{"formula": "Sn3SeS2", "sg": "C2/c, #15", "xc": "r2SCAN+rVV10", "band centre from the Fermi level (filled shells, S 3p) [eV]": -3.97}
{"formula": "Ba3Y3ScTe8", "sg": "R-3m, #166", "xc": "r2SCAN+rVV10", "band centre from the Fermi level (filled shells, Te 5s) [eV]": -11.95, "electrons per atom (filled shells, Te 5p)": 4.9, "band centre from the Fermi level (filled shells, Te 5p) [eV]": -3.63}
{"formula": "Pt2TeS6", "sg": "P-31m, #162", "xc": "r2SCAN+rVV10", "band centre from the Fermi level (filled shells, S 3p) [eV]": -4.30}
{"formula": "MgCuSn2As4", "sg": "I-4, #82", "xc": "r2SCAN+rVV10", "band centre from the Fermi level (filled shells, As 4s) [eV]": -10.56, "electrons per atom (filled shells, As 4p)": 3.9, "band centre from the Fermi level (filled shells, As 4p) [eV]": -2.47}
{"formula": "KPb2Cl6", "sg": "P42/mnm", "xc": "r2SCAN+rVV10", "band centre from the Fermi level (filled shells, Cl 3p) [eV]": -1.96}
{"formula": "Ti2Nb2GaC3", "sg": "P63/mmc, #194", "xc": "r2SCAN", "band centre from the Fermi level (filled shells, Ga 4p) [eV]": -2.41, "electrons per atom (filled shells, C 2p)": 3.3, "band centre from the Fermi level (filled shells, C 2p) [eV]": -4.02}
{"formula": "Sn5Te6", "sg": "C2/m, #12", "xc": "r2SCAN+rVV10", "band centre from the Fermi level (filled shells, Te 5p) [eV]": -2.71}
{"formula": "La21Mn8C12Sb7", "sg": "Fm-3m, #225", "xc": "r2SCAN", "band centre from the Fermi level (filled shells, C 2p) [eV]": -2.74, "electrons per atom (filled shells, Sb 5s)": 1.5, "band centre from the Fermi level (filled shells, Sb 5s) [eV]": -9.16, "electrons per atom (filled shells, Sb 5p)": 3.9, "band centre from the Fermi level (filled shells, Sb 5p) [eV]": -2.35}
{"formula": "Cu3InS4", "sg": "Pmn21, #31", "xc": "r2SCAN", "band centre from the Fermi level (filled shells, S 3p) [eV]": -3.52}
{"formula": "LiPuAs2", "sg": "Pm, #6", "xc": "r2SCAN", "band centre from the Fermi level (filled shells, As 4p) [eV]": -2.47}
{"formula": "Y4GeTe3", "sg": "Cmmm, #65", "xc": "r2SCAN+rVV10", "band centre from the Fermi level (filled shells, Te 5s) [eV]": -12.64, "electrons per atom (filled shells, Te 5p)": 4.6, "band centre from the Fermi level (filled shells, Te 5p) [eV]": -4.31}
{"formula": "Ba2In3Bi4", "sg": "Cmce", "xc": "r2SCAN+rVV10", "band centre from the Fermi level (filled shells, Bi 6s) [eV]": -11.02, "electrons per atom (filled shells, Bi 6p)": 3.7, "band centre from the Fermi level (filled shells, Bi 6p) [eV]": -2.63}
{"formula": "lanthanum antimonide (LaSb)", "sg": "P4/mmm, #123", "xc": "r2SCAN+rVV10", "band centre from the Fermi level (filled shells, Sb 5p) [eV]": -2.51}
{"formula": "BaLaMnS4", "sg": "Cmcm, #63", "xc": "r2SCAN", "band centre from the Fermi level (filled shells, Mn 3d) [eV]": -3.67, "electrons per atom (filled shells, S 3p)": 4.9, "band centre from the Fermi level (filled shells, S 3p) [eV]": -2.79}
{"formula": "HfNbSnC", "sg": "P63mc, #186", "xc": "r2SCAN", "band centre from the Fermi level (filled shells, Sn 5p) [eV]": -3.68, "electrons per atom (filled shells, C 2p)": 3.2, "band centre from the Fermi level (filled shells, C 2p) [eV]": -4.36}
{"formula": "Cs3Ce3SnS8", "sg": "R-3m", "xc": "r2SCAN+rVV10", "band centre from the Fermi level (filled shells, Sn 5s) [eV]": -7.37, "electrons per atom (filled shells, Sn 5p)": 1.8, "electrons per atom (filled shells, S 3p)": 4.8, "band centre from the Fermi level (filled shells, S 3p) [eV]": -2.69}